Calculated properties

## SiH3Cl* → SiH3* + Cl* step on Si-terminated t-MoSi2(112) at a C6H6 precoverage of 1.8 nm⁻², A = 1.65 nm²
optB88-vdW//rev-vdW-DF2 results
remark: the same calculation in rev-vdW-DF2 missed its lab check on clean surfaces' barriers
activation barrier from the adsorbed reactant: 0.70 eV
energy of the transition state relative to the gas-phase reactant: 0.17 eV

## rhombohedral dibismuth tritelluride (space group R-3m, rhombohedral), Pt at the Bi position
r2SCAN+rVV10 with HSE06 band edges results
remark: a charge may not be stable; such peaks were too low in GaN; this method missed its lab check on levels
emission peak if radiative (hole capture at charge 0): 0.37 eV

## B4 zinc monoxide, Os at the Zn position, charge +1, spin 3/2, about Cs symmetry, nucleus: Zn with 4 O at 1.95 to 1.97 Å, 3.53 Å from the atom with the most spin, mean of 2 alike
HSE06 hybrid DFT results
remark: the ground state is unsure; the isotropic part lacks core polarization
isotropic ⁶⁷Zn hyperfine coupling a: 3.04 MHz
axial ⁶⁷Zn hyperfine coupling b (A∥ = a + 2b): 0.23 MHz

## Th diffusion along the coincidence interface of Ir(111) with N-terminated wurtzite AlN(000-1), coincidence-site match of 4:3 surface cells, θ = 30°, AlN strain 1%, 1%
r2SCAN meta-GGA results
remark: this method missed its lab check; an idealized interface
migration barrier of the pair of substitutional Th and a vacancy on Ir sites (along [-101]): 3.24 eV
migration barrier of the pair of substitutional Th and a vacancy on Ir sites (along [1-21]): 3.24 eV

## clean Nb(110) surface after uptake of 1.1 N atoms/nm², cell area 0.92 nm²
RPBE//r2SCAN+rVV10 results
remark: r2SCAN+rVV10 missed its lab check on level shifts
work function: 4.32 eV
change in work function from the unmodified surface: -0.06 eV

## cubic yttrium sesquioxide, Ge at the Y position neighboring Si at the Y position, charge +2, on the Y site with 6 O at 2.25 to 2.33 Å, atom: Ge with 4 O at 1.78 to 1.82 Å, part of the defect
r2SCAN ΔSCF results
remark: such values missed their lab check
core-level Ge 2p binding-energy shift (relative to Ge on Y's site at charge +1): 0.07 eV
initial-state part of the Ge 2p shift (relative to Ge on Y's site at charge +1): 0.04 eV
final-state (screening) part of the Ge 2p shift (relative to Ge on Y's site at charge +1): 0.03 eV

## amorphous InGaZnO4 with 6.9 OH per nm², band of the W-O stretch of O bonded to Ga and W (mixed with the Ga-O stretch of O bonded to Ga and W; one mode per cell) at the reacting site after the step O-H* + WF6 → O-WF5* + HF, 1.2 nm² cell
rev-vdW-DF2 results
remark: not checked against measurements; one small patch, and a learned potential made the glass; the product may have lower forms
infrared intensity (per cell, field normal to the surface): 27 km/mol

## pristine Pt(111), ordered monolayer of the carboxylic acid C12H25NO2 (R-COOH → RCOO* + ½ H2, R = 11-aminoundecyl), areal density 5 nm⁻², 1-molecule supercell
optB88-vdW on rev-vdW-DF2 geometries results
remark: not checked against measurements; noisy by about 0.05 eV
work function of the uncoated surface: 5.99 eV

## a-InGaZnO (In:Ga:Zn = 1:3:2), O atom (bonded to 2 In, 1 Ga and 1 Zn; to 2 Ga and 1 Zn without the defect; 2.53 Å from the defect) at interstitial H (charge -1; as H on metal; nearest metals Ga at 1.6 Å, Zn at 1.8 Å, Ga at 3.1 Å, In at 3.2 Å and Ga at 3.3 Å)
r2SCAN meta-GGA results
remark: such values missed their lab check; a learned potential made the glass; usually not the lowest form at this charge
quadrupole coupling C_Q of ¹⁷O: 2.67 MHz
field-gradient asymmetry η: 0.30

## bare Cu(111), C atom (in C10H14CuO4; bonded to O and 2 C; one of 4 alike) of the adsorbed product of the step Cu(acac)2 → Cu(acac)* + acac*, coverage 1.14 per nm²
r2SCAN ΔSCF on r2SCAN+rVV10 geometries results
remark: not checked against measurements; the product may have lower forms
core-level C 1s binding-energy shift (relative to C bonded to 4 H in gaseous CH4, after adding the adsorbate-free surface's work function): -0.09 eV
initial-state part of the C 1s shift (relative to C bonded to 4 H in gaseous CH4, after adding the adsorbate-free surface's work function): 4.10 eV
final-state (screening) part of the C 1s shift (relative to C bonded to 4 H in gaseous CH4, after adding the adsorbate-free surface's work function): -4.19 eV

## theta-Al2O3 (space group C2/m), Si on Al's site next to a vacancy of O, charge 0, spin 1/2, on the Al site with 4 O at a mean 1.77 Å and the O site with 3 Al at a mean 1.79 Å, about C1 symmetry, nucleus: Al with 5 O at 1.87 to 2.04 Å, with the most spin
DD-PBE0 on HSE06 geometries results
quadrupole coupling eQVzz/h of ²⁷Al: 3.59 MHz
net spin on the atom (in its Voronoi cell): 0.293 electrons

## MgZnO2 (Pmc21) with Ge on 3.12% of the Mg sites (6.6×10²⁰ cm⁻³), ordered alloy, periodic array of neutral dopants, at the undoped r2SCAN lattice, no spin-orbit coupling
LAK on r2SCAN geometries results
remark: not checked against measurements
shift on doping of the lowest level into which the conduction band edge splits: -1.424 eV
spectral weight of the lowest level into which the conduction band edge splits: 15 %
shift on doping of the second-lowest level into which the conduction band edge splits: 0.207 eV
spectral weight of the second-lowest level into which the conduction band edge splits: 83 %

## gaseous BaBr, name: barium monobromide
binary-encounter-Bethe (BEB) theory on G0W0 levels//ωB97X-D3(BJ) results
remark: not checked against measurements; too low, as an outer core shell is left out
electron-impact ionization rate coefficient (Maxwellian electrons, kT = 2 eV): 5.8e-15 m³/s
electron-impact ionization rate coefficient (Maxwellian electrons, kT = 3 eV): 1.9e-14 m³/s
electron-impact ionization rate coefficient (Maxwellian electrons, kT = 5 eV): 5.7e-14 m³/s
electron-impact ionization rate coefficient (Maxwellian electrons, kT = 10 eV): 1.5e-13 m³/s

## gaseous ScCl2(NiPr2), name: dichloro(diisopropylamido)scandium
binary-encounter-Bethe (BEB) theory on G0W0 levels//ωB97X-D3(BJ) results
remark: not checked against measurements
peak total electron-impact ionization cross section: 30.1 Å²
electron energy at the peak of the ionization cross section: 72 eV

## bare ZrN(100), etch step *NH + HF(g) → F (on 1 Zr) + *NH-H (HF splitting its H-F bond; once the site has reacted with 1 HF), 1.36 nm² cell
r2SCAN+rVV10 results
remark: not checked against measurements; a barrierless path may exist
activation barrier (from the adsorbed state): 0.94 eV
transition-state energy (relative to the separated reactants): -0.40 eV
reverse barrier: 1.82 eV

## N_O defect in a-In-Ga-Zn-O with a cation ratio of In:Ga:Zn = 1:4:1, on a threefold-coordinated O site with Ga neighbors at 1.85, 1.91 and 2.01 Å in the pristine host
r2SCAN meta-GGA results
remark: a learned potential made the glass; not checked against measurements, and a related check on crystals missed; the RPA puts such levels lower in energy; one site in one model; includes a lasting rearrangement of the glass
transition level below conduction band (+1/-1): 0.53 eV